Simulation summary

Crystal	Space group	Functional	Result
BaMg2In4Al	R-3m	r²SCAN	unscreened Drude plasma frequency ħω_p 5.37 eV; smallest principal value of unscreened ħω_p 2.56 eV; lowest plasmon energy 10.70 eV; plasmonic FOM (−Re ε/Im ε) at 633 nm 0.72; solar absorptance of an opaque sample 25 %; luminous transmittance T_lum for a 10 nm thin film 18 %
LaAgAl2Si	I4mm	r²SCAN	unscreened Drude plasma frequency ħω_p 3.29 eV; smallest principal value of unscreened ħω_p 2.29 eV; lowest plasmon energy 13.75 eV; solar absorptance of an opaque sample 41 %; luminous transmittance T_lum for a 10 nm thin film 22 %; hyperbolic spectral bandwidth Δ(ħω) 0.00 eV
La2Pd2Sb	P4/mbm	r²SCAN	unscreened Drude plasma frequency ħω_p 3.15 eV; smallest principal value of unscreened ħω_p 2.67 eV; lowest plasmon energy 11.59 eV; solar absorptance of an opaque sample 49 %; luminous transmittance T_lum for a 10 nm thin film 34 %; hyperbolic spectral bandwidth Δ(ħω) 0.00 eV
Fe2 Ni3 Rh1	Cmmm	r²SCAN	unscreened Drude plasma frequency ħω_p 5.47 eV; smallest principal value of unscreened ħω_p 5.11 eV; plasmonic FOM (−Re ε/Im ε) at 633 nm 0.16; solar absorptance of an opaque sample 34 %; luminous transmittance T_lum for a 10 nm thin film 13 %; hyperbolic spectral bandwidth Δ(ħω) 0.00 eV
CaLaIn4	F-43m	r²SCAN	unscreened Drude plasma frequency ħω_p 3.90 eV; lowest plasmon energy 11.43 eV; plasmonic FOM (−Re ε/Im ε) at 633 nm 0.38; solar absorptance of an opaque sample 36 %; luminous transmittance T_lum for a 10 nm thin film 23 %; average interband ε₂ between 800 and 2500 nm 47
Sr2AuAl	P21/m	r²SCAN	unscreened Drude plasma frequency ħω_p 3.38 eV; smallest principal value of unscreened ħω_p 1.79 eV; lowest plasmon energy 8.95 eV; plasmonic FOM (−Re ε/Im ε) at 633 nm 0.72; solar absorptance of an opaque sample 40 %; luminous transmittance T_lum for a 10 nm thin film 50 %
Pd4 Sn4 Sr1	I4/m	r²SCAN	unscreened Drude plasma frequency ħω_p 2.41 eV; smallest principal value of unscreened ħω_p 2.02 eV; lowest plasmon energy 10.59 eV; plasmonic FOM (−Re ε/Im ε) at 633 nm 0.08; solar absorptance of an opaque sample 44 %; luminous transmittance T_lum for a 10 nm thin film 18 %
Be1 La1 N1 Pd1	P4/nmm	r²SCAN	unscreened Drude plasma frequency ħω_p 4.66 eV; smallest principal value of unscreened ħω_p 4.10 eV; lowest plasmon energy 11.37 eV; solar absorptance of an opaque sample 54 %; luminous transmittance T_lum for a 10 nm thin film 47 %; hyperbolic spectral bandwidth Δ(ħω) 0.00 eV
Ac1 B4 Co4 Y1	P4/mmm	r²SCAN	unscreened Drude plasma frequency ħω_p 3.25 eV; smallest principal value of unscreened ħω_p 3.14 eV; lowest plasmon energy 13.76 eV; solar absorptance of an opaque sample 47 %; luminous transmittance T_lum for a 10 nm thin film 31 %; hyperbolic spectral bandwidth Δ(ħω) 0.00 eV
Ga1 Rh4 Sb1	Cmcm	r²SCAN	unscreened Drude plasma frequency ħω_p 3.21 eV; smallest principal value of unscreened ħω_p 2.11 eV; lowest plasmon energy 20.46 eV; plasmonic FOM (−Re ε/Im ε) at 633 nm 0.08; solar absorptance of an opaque sample 38 %; luminous transmittance T_lum for a 10 nm thin film 16 %
In1 Rh2 Zn1	P4/mmm	r²SCAN	unscreened Drude plasma frequency ħω_p 5.43 eV; smallest principal value of unscreened ħω_p 5.13 eV; lowest plasmon energy 13.14 eV; plasmonic FOM (−Re ε/Im ε) at 633 nm 0.02; solar absorptance of an opaque sample 43 %; luminous transmittance T_lum for a 10 nm thin film 26 %
Au2 In1 Pt1	P4/mmm	r²SCAN	unscreened Drude plasma frequency ħω_p 6.63 eV; smallest principal value of unscreened ħω_p 5.59 eV; plasmonic FOM (−Re ε/Im ε) at 633 nm 0.06; solar absorptance of an opaque sample 38 %; luminous transmittance T_lum for a 10 nm thin film 29 %; hyperbolic spectral bandwidth Δ(ħω) 0.00 eV